{"compound": "amorphous Ga-Zn oxide (Ga:Zn = 5:1)", "system": "O atom (bonded to 3 Ga; 2.80 Å from the defect) at an O vacancy holding two H (charge +2; as one H on metal and a hydroxyl; the missing O was bonded to 3 Ga; nearest metals Ga at 1.8 Å, Ga at 1.8 Å, Ga at 2.5 Å, Ga at 3.3 Å and Ga at 3.4 Å)", "method": "HSE06 on r2SCAN geometries", "remark": "such values missed their lab check; a learned potential made the glass", "quadrupole coupling C_Q of ¹⁷O [MHz]": 6.32}
{"compound": "bixbyite In2O3", "system": "In-site Ir, at the In site with 6 O neighbors (average distance 2.18 Å), spin moment 3 μB in the +3 charge state and 2 μB in the +2 charge state", "method": "DFT (r2SCAN)", "remark": "one charge would lose its carrier to a band; such values missed their lab check", "relaxation energy (charge +3, from the geometry of charge +2) [eV]": 0.52, "Huang Rhys factor (charge +3, from the geometry of charge +2)": 12, "effective phonon energy (charge +3, along the +3/+2 configuration coordinate) [meV]": 34, "relaxation energy (charge +2, from the geometry of charge +3) [eV]": 0.54, "Huang Rhys factor (charge +2, from the geometry of charge +3)": 12, "effective phonon energy (charge +2, along the +3/+2 configuration coordinate) [meV]": 37}
{"compound": "amorphous mixed oxide of indium, gallium and zinc in the atomic proportions 2:1:3", "system": "In atom (bonded to 6 O; 3.77 Å from the defect) at an O vacancy holding one H (charge +1; as H on metal; the missing O was bonded to 4 In; nearest metals In at 2.1 Å, In at 2.2 Å, In at 2.4 Å, In at 2.7 Å and Zn at 3.0 Å)", "method": "HSE06 on r2SCAN geometries", "remark": "such values missed their lab check, which had only other elements; a learned potential made the glass; the sign means little, as η is near 1", "quadrupole coupling C_Q of ¹¹⁵In [MHz]": 148}
{"compound": "MgO", "space_group": "Fm-3m", "system": "F on O's site next to Ga on Mg's site, in its lowest form at each charge", "method": "hybrid DFT (HSE06)", "remark": "not checked against measurements", "isotropic principal value of the elastic dipole (positive if it expands the crystal) (charge 0) [eV]": 12.9}
{"compound": "amorphous In-Ga oxide (In:Ga = 1:1)", "system": "O atom (bonded to 1 In and 3 Ga; to 1 In and 2 Ga without the defect; 3.41 Å from the defect) at interstitial H (charge -1; as a hydroxyl; nearest metals Ga at 2.3 Å, Ga at 2.5 Å, In at 2.6 Å, Ga at 2.6 Å and In at 2.9 Å)", "method": "LAK on r2SCAN geometries", "remark": "such values missed their lab check; a learned potential made the glass; metals trap two of the electrons, and in HSE06 such forms are almost never as stable as charge +1; includes a lasting rearrangement of the glass", "quadrupole coupling C_Q of ¹⁷O [MHz]": -2.71}
{"compound": "amorphous Ga-Zn-O with Ga:Zn = 1:5", "system": "10 O atoms (those within 4 Å of the defect) at an O vacancy holding one H (charge +1; as H on metal; the missing O was bonded to 1 Ga and 3 Zn; nearest metals Zn at 1.7 Å, Zn at 2.1 Å, Zn at 2.2 Å, Ga at 3.0 Å and Zn at 3.4 Å)", "method": "DFT (r2SCAN)", "remark": "not checked against measurements; a learned potential made the glass; without the cell's charged background, about 0.2 eV higher per unit of positive charge", "mean initial-state O 1s binding-energy shift (relative to the same atoms without the defect) [eV]": 0.02}
{"compound": "the reaction HfNI2* + H* → HfNI* + HI* on Hf/N-terminated HfN(100)", "method": "harmonic transition-state theory on rev-vdW-DF2", "remark": "this method missed its lab check on barriers; close to its periodic image, so may depend on the cell's size; freeing the products takes more than this barrier; the path's real top is probably higher; only an estimate, as no saddle converged; a reactant or product has no intact minimum", "log10 of the forward rate constant in s⁻¹ (200 °C, per site at unit coverages)": -19.0, "log10 of the forward rate constant in s⁻¹ (300 °C, per site at unit coverages)": -13.4, "log10 of the forward rate constant in s⁻¹ (400 °C, per site at unit coverages)": -9.5}
{"compound": "CHCHCHCHCCHCH on Rh(100)", "method": "rev-vdW-DF2", "remark": "this method missed its lab check", "formation energy (against CH4(g) and H2(g)) [eV]": 5.36}
{"compound": "•Si≡(Ge,O,Si) dangling bond near the interface of the HfO2/SiO2/Si0.75Ge0.25(001) stack with the Si0.75Ge0.25 strained to Si", "system": "0.6 Å into the Si0.75Ge0.25 from interface 1, the upper (001) face of Si0.75Ge0.25 against SiO2, total charge 0, reaction: Si-H + H2S → Si-SH + H2", "method": "r2SCAN+rVV10 + transition-state theory with a kT/h prefactor", "remark": "one path at one site in one model; an end point may not be fully relaxed; the products have a lower arrangement; not checked against measurements", "log10 of the zero-point-corrected reverse rate per second (at 125 °C)": -15.5, "log10 of the zero-point-corrected reverse rate per second (at 400 °C)": -3.7}
{"compound": "Ta", "space_group": "P42/mnm", "system": "Cr on Ta's site, the lowest of the inequivalent sites", "method": "PBEsol on r2SCAN geometries", "magnetic moment of Cr [μB]": 0}
{"compound": "amorphous Ga-Zn-O with Ga:Zn = 1:1", "system": "O atom (bonded to 2 Ga and 1 Zn at 1.81 to 1.89 Å), quenched structure 3, no defects", "method": "DFT (r2SCAN)", "remark": "such values missed their lab check; a learned potential made the glass", "quadrupole coupling C_Q of ¹⁷O [MHz]": 5.18, "field-gradient asymmetry η": 0.39}
{"compound": "gaseous ReO2", "system": "name: rhenium dioxide", "method": "G0W0@ωB97X-D3(BJ)//ωB97X-D3(BJ)", "remark": "not checked against measurements", "binding energy of occupied level 1 (counted from the highest, with levels of like energy grouped) [eV]": 9.8, "binding energy of occupied level 2 (counted from the highest, with levels of like energy grouped) [eV]": 10.4, "binding energy of occupied level 3 (counted from the highest, with levels of like energy grouped) [eV]": 11.2, "binding energy of occupied level 4 (counted from the highest, with levels of like energy grouped) [eV]": 11.9, "binding energy of occupied level 5 (counted from the highest, with levels of like energy grouped) [eV]": 12.6, "binding energy of occupied level 6 (counted from the highest, with levels of like energy grouped) [eV]": 13.4}
{"compound": "the reaction Al(CH2CHCH2)(CH3)* → Al(CH2CHCH2)* + CH3* on Al-terminated Ni2Al3(10-11)", "method": "rev-vdW-DF2", "remark": "this method missed its lab check; the barrier may be too low, as DFT didn't follow the whole path", "activation barrier from the adsorbed reactant [eV]": 0.66}
{"compound": "ZnInGaO4", "space_group": "R3m", "system": "In-site Au, charge-neutral defect, ordered configuration, averaged over crystal directions", "method": "HSE06 (partly with r2SCAN force constants) + T-matrix and Boltzmann transport", "remark": "the same calculation in r2SCAN missed its lab check; the real, disordered material conducts heat much less well", "lattice thermal conductivity at 300 K (1e17 defects/cm³) [W/(m K)]": 24.6, "lattice thermal conductivity at 300 K (1e18 defects/cm³) [W/(m K)]": 24.6, "lattice thermal conductivity at 300 K (1e19 defects/cm³) [W/(m K)]": 24.1, "lattice thermal conductivity at 300 K (1e20 defects/cm³) [W/(m K)]": 21.1, "lattice thermal conductivity at 300 K (1e21 defects/cm³) [W/(m K)]": 12.6}
{"compound": "the reaction cyclo[CCHCHCHCH]* → cyclo[CCCHCHCH]* + H* on Al/Cu-terminated η2-CuAl(001) (axes b < c < a)", "method": "optB88-vdW//rev-vdW-DF2", "remark": "not checked against measurements", "reaction energy (each species adsorbed separately) [eV]": 0.34}
{"compound": "gas-phase formation of Pt(CH3CH2O)Cl(CO)2 and HCl from PtCl2(CO)2 and CH3CH2OH by protonolysis", "method": "PBE0-D3(BJ)//ωB97X-D3(BJ)", "remark": "the same calculation in ωB97M-V missed its lab check on activation energies", "activation enthalpy at 298 K (from separated reactants, singlet path) [kJ/mol]": 93.4}